Calculated properties

Compound  Symmetry  System  Functional  Remark  Result
PSG with a 1:8 P:Si atomic ratio (modeled as Si32P4O74)  -  reaction P-O + HBr → P-Br + H-O of one molecule with one P-O bond, at one 1.55 Å bond picked as typical, with the attacked P bonded to 4 O, and the leaving O to 1 P and 1 Si at an angle of 152° to the bond  rev-vdW-DF2 on r²SCAN+rVV10 geometries  barely checked against measurements; the glass is a bond-switching model; probably about 0.2 eV too low, to judge by coupled cluster on molecules  transition-state energy (relative to the free gas and the empty glass) 2.20 eV; activation barrier (from the molecule's lowest state beside the bond) 2.10 eV
reaction Zn(C2H5)2* → Zn(C2H5)* + C2H5* on Ir(111) precovered with 2.5 Me-amd per nm²  -  1.61 nm² cell, Me-amd: N,N'-dimethylacetamidinate  harmonic transition-state theory on optB88-vdW//rev-vdW-DF2  the same calculation in rev-vdW-DF2 missed its lab check on clean surfaces' barriers; an adsorbed state may be short-lived; the saddle is mainly another motion than the bond's breaking; may be too fast, as any rise to the separated fragments isn't counted  log10 of the forward rate constant in s⁻¹ (200 °C) 11.8; log10 of the forward rate constant in s⁻¹ (300 °C) 11.9; log10 of the forward rate constant in s⁻¹ (400 °C) 12.0
hydroxylated β-Ga2O3(010), with 5.8 terminal OH and 5.8 bridging OH per nm²  -  reaction OH* + EtOH → OEt* + H2O (surface group's replacement), 1.37 nm² cell  transition-state theory on rev-vdW-DF2//r²SCAN+rVV10  not checked against measurements; the barrier may be largely the molecule's release from another site; the products lie above the transition state  log10 of the rate constant of crossing the barrier in s⁻¹ (from the adsorbed state, 300 °C) 8.2; log10 of the rate constant of crossing the barrier in s⁻¹ (from the adsorbed state, 400 °C) 8.9
gallium zinc oxide (amorphous, 1 Ga per 2 Zn)  -  Zn atom (bonded to 4 O at 1.89 to 2.05 Å), defect-free, quenched sample 5  r²SCAN with semicore states  such values missed their lab check; a learned potential made the glass  quadrupole coupling C_Q of ⁶⁷Zn -22.2 MHz
the reaction AlCpCl2* → AlCl2* + (Cp)* on Al/Cu-terminated θ-CuAl2(101)  -  -  r²SCAN+rVV10//rev-vdW-DF2  this method puts whole depositions too far uphill  reaction energy (each species adsorbed separately) 0.18 eV
wurtzite BeO  P63mc  F on O's site, net spin 1 μB at charge 0 and 0 μB at charge -1  DFT-r2SCAN  one charge is never the lowest (negative U); such values missed their lab check  emission width at 0 K (hole capture at charge -1) 0.89 eV
the reaction BF* + H* → HF* + B* on Rh(100)  -  -  optB88-vdW//rev-vdW-DF2  the same calculation in rev-vdW-DF2 missed its lab check  activation barrier from the separately adsorbed reactants 2.07 eV
intermediate in the insertion channel leading to Ti(GeH2I)I3 in the gas-phase TiI4 + GeH2 reaction  -  singlet, with both the old and the new bonds  r²SCAN-D4//ωB97X-D3(BJ)  not checked against measurements  enthalpy at 298 K relative to the separated reactants -121.1 kJ/mol
indium gallium oxide (amorphous, 1 In per 5 Ga)  -  O atom (bonded to 1 In and 2 Ga; 3.26 Å from the defect) at interstitial H (charge -1; as a hydroxyl; nearest metals Ga at 2.4 Å, In at 2.6 Å, Ga at 2.7 Å, Ga at 2.9 Å and Ga at 2.9 Å)  DFT-r2SCAN  not checked against measurements; a learned potential made the glass; metals trap two of the electrons, and in HSE06 such forms are almost never as stable as charge +1; without the cell's charged background, about 0.2 eV higher per unit of positive charge; with the core hole its sign may differ  initial-state O 1s binding-energy shift (relative to its element's mean in the defect-free film) -0.05 eV; initial-state O 1s binding-energy shift (relative to the same atom without the defect) -0.02 eV
In-Ga-Zn oxide (amorphous, 2:1:2 metal atomic ratio)  -  Ga atom (bonded to 4 O and 1 H; to 4 O without the defect; 1.77 Å from the defect) at interstitial H (charge -1; as H on metal; nearest metals Zn at 1.6 Å, Ga at 1.8 Å, In at 2.8 Å, In at 3.1 Å and In at 3.3 Å)  DFT-r2SCAN  not checked against measurements; a learned potential made the glass; usually not the lowest form at this charge; without the cell's charged background, about 0.2 eV higher per unit of positive charge; with the core hole its sign may differ  initial-state Ga 1s binding-energy shift (relative to its element's mean in the defect-free film) -0.21 eV; initial-state Ga 1s binding-energy shift (relative to the same atom without the defect) -0.32 eV
sapphire (Al2O3)  -  Au atom occupying an Al lattice site, charge 0, spin 1, about C3 symmetry, nucleus: Au with 6 O at 2.06 to 2.16 Å, part of the defect and with the most spin  DFT-HSE06  -  net spin on the atom (in its Voronoi cell) 0.967 electrons; net s spin on the atom (in its PAW sphere) -0.022 electrons; net p spin on the atom (in its PAW sphere) -0.017 electrons; net d spin on the atom (in its PAW sphere) 0.982 electrons
hydroxylated monoclinic HfO2 (-111) facet with 2.3 terminal OH and 2.3 μ-OH groups per nm²  -  surface Hf atom (bonded to 7 O, and to N of the adsorbate; 1.8 Å below the adsorbate-free surface's top heavy atom) beside intact adsorbed NH, coverage 0.76 per nm²  HSE06 ΔSCF on r²SCAN+rVV10 geometries  its lab check passed, but had no case like this; less sure for a transition metal in a compound  core-level Hf 4f7/2 binding-energy shift (relative to the substrate's own line) 0.13 eV
the aqueous cleavage of the Si-N bond of Si(NH2)3-NHSi(OH)3 (a cluster model of silicon nitride) by HF with H3O⁺  -  3 further explicit waters, etchant at 1 mol/L, its parts already together, associative path  ωB97M-V/SMD//B3LYP-D4  this method missed its lab check; probably overstates the barrier, as another protonated group would leave first; ωB97M-V's Si-N barriers are far below those from measured etch rates  gas-phase electronic part of the Gibbs energy barrier at 25 °C 137.2 kJ/mol; continuum solvation part of the Gibbs energy barrier at 25 °C -82.3 kJ/mol; zero-point part of the Gibbs energy barrier at 25 °C -0.9 kJ/mol; thermal enthalpy part of the Gibbs energy barrier at 25 °C -3.0 kJ/mol; entropic (-TΔS) part of the Gibbs energy barrier at 25 °C 5.8 kJ/mol
α-cristobalite SiO2(101) surface with 4.9 single silanol groups per nm²  -  band of the bend of OH bonded to Hf and Si (the lower in wavenumber of 2 such; one mode per cell) at the reacting site before the step Hf-O-H* + SiH(NMe2)3 → Hf-O-SiH(NMe2)2* + HNMe2 (earlier: HfCl4 binds at O-H and loses Cl as HCl, then H2O replaces the grafted group's Cl with OH, releasing HCl (three times)), 1.6 nm² cell  DFT-PBEsol  not checked against measurements; less sure, as it couples to atoms that were held  infrared intensity (per cell, field normal to the surface) 24 km/mol
third transition state in the aqueous cleavage of the Si-O bond of SiF3-OSn(OH)3 (a cluster model of a silicate of Sn) by acid hydrolysis with H3O⁺  -  3 further explicit waters, etchant at 1 mol/L, associative path; at this point: Si-O breaks  ωB97M-V/SMD//B3LYP-D4  -  Si-O Wiberg bond order (bond to the leaving group) 0.15; intrinsic atomic orbital charge on the central Si 2.08 e; intrinsic atomic orbital charge on the leaving O -0.88 e
a single Zn adatom on bare β-Mo2N(001)  -  unreacted with the surface  r²SCAN+rVV10  this method missed its lab check; the slab's magnetism may be an artefact  binding energy against the free atom (positive if bound) 1.80 eV